| Compound | Symmetry | Case | Functional | Remark | Result |
|---|---|---|---|---|---|
| bare Mo(110) | - | band of the antisymmetric C-H stretch of CH3 bonded to C (one mode per cell) at the reacting site before the step Et* + H* → C2H6 (earlier: C2H6 dissociates at a bond to H), 1.1 nm² cell | DFT-PBEsol | - | mean internuclear distance r of the bonds taking part in the stretch 1.101 angstrom |
| C | Fd-3m | interstitial B at the Lomer edge dislocation, Burgers vector 1/2⟨110⟩, line along ⟨110⟩, glide plane (001), core structure: 5/7 ring, one defect per 10.1 Å of line | DFT-r2SCAN | this method missed its lab check in Si; the crystal between the cell's cores is strongly sheared | binding energy to the dislocation (positive = attractive) at a Fermi level 0.05 eV above the VBM 6.29 eV; binding energy to the dislocation (positive = attractive) at a Fermi level 3.5 eV above the VBM 7.91 eV |
| the gas-phase abstraction Pt(MeCp)(CH3)3 + CF3 → Pt(MeCp)(CH2)(CH3)2 + CHF3 | - | - | transition-state theory with Eckart tunneling on ωB97M-V//ωB97X-D3(BJ) | not checked against measurements | log10 of the fraction of collisions leading to reaction at 100 °C (high-pressure limit) -7.4; log10 of the fraction of collisions leading to reaction at 200 °C (high-pressure limit) -7.1; log10 of the fraction of collisions leading to reaction at 300 °C (high-pressure limit) -6.8; log10 of the fraction of collisions leading to reaction at 400 °C (high-pressure limit) -6.6 |
| (0001)-oriented wurtzite-phase ZnO, surface-hydroxylated to 5.6 bridging OH groups/nm² | - | O atom (in C5H14NOSn; bonded to H and Sn, and to Zn of the surface; donating an H bond to O) of the adsorbed product of the step O-Sn(iPr)(NMe2)2* + H2O → O-Sn(iPr)(NMe2)(OH)* + HNMe2 (earlier: Sn(iPr)(NMe2)3 binds at O-H and loses NMe2 as HNMe2), adsorption density 0.92 nm⁻² | HSE06 ΔSCF on r2SCAN+rVV10 geometries | not checked against measurements; the slab has an unscreened polarization field; the product may have lower forms | ΔEB(O 1s) relative to O bound to 2 H in H2O(g) -5.50 eV |
| rhenium (Re) | No. 194 | freestanding (0001) thin film (t = 1.12 nm), 5-layer slab | PBEsol + non-self-consistent spin-orbit coupling on rescaled r2SCAN geometries | - | DOS at EF 0.778 states/(eV atom) |
| Si dangling bond (backed by two O and one Si) with added S near the interface of SiO2 on Si(110) | - | 1.4 Å from interface 1 on the amorphous SiO2 side | DFT-HSE06 | one site in one model; the site was built around H, so may be tight; a lower structure may be missing; the passivant also bonds to other atoms; not checked against measurements | energy gain on capture of a free S atom (positive if bound) without change of the charge state +1 2.96 eV; energy gain on capture of a free S atom (positive if bound) without change of the charge state 0 3.18 eV; energy gain on capture of a free S atom (positive if bound) without change of the charge state -1 4.75 eV; energy gained on binding a free sulfur atom when the Fermi level lies at the valence band maximum of silicon 2.96 eV; dissociation energy to release a free S atom with the Fermi level at midgap of Si (positive if bound) 3.73 eV; energy required to remove S as a free atom with EF at the bottom of the Si conduction band 4.34 eV |
| In-Ga-Zn oxide (amorphous, 1:2:1 metal atomic ratio) | - | Ga atom (bonded to 4 O; 3.75 Å from the defect) at interstitial H (charge +1; as a hydroxyl; nearest metals In at 2.6 Å, Zn at 2.7 Å, In at 2.8 Å, Zn at 2.9 Å and In at 3.0 Å) | HSE06 on r2SCAN geometries | such values missed their lab check; a learned potential made the glass | quadrupole interaction constant C_Q of the ⁷¹Ga nucleus 20.1 MHz |
| gas-phase oxidative addition of NH3 to CoH(PF3)3 to form CoH2(NH2)(PF3)3 | - | - | transition-state theory with Eckart tunneling on PBE0-D3(BJ)//ωB97X-D3(BJ) | the same calculation in ωB97M-V missed its lab check on rates; a lower saddle may exist; needs a change of spin, so may be far slower; may be far slower at low pressure; the pair may be trapped as a complex; a path in another spin may be far faster | log10 of the rate constant in cm³ molecule⁻¹ s⁻¹ (100 °C, quintet path, high-pressure limit) -55.6; log10 of the rate constant in cm³ molecule⁻¹ s⁻¹ (200 °C, quintet path, high-pressure limit) -46.4; log10 of the rate constant in cm³ molecule⁻¹ s⁻¹ (300 °C, quintet path, high-pressure limit) -40.4; log10 of the rate constant in cm³ molecule⁻¹ s⁻¹ (400 °C, quintet path, high-pressure limit) -36.1 |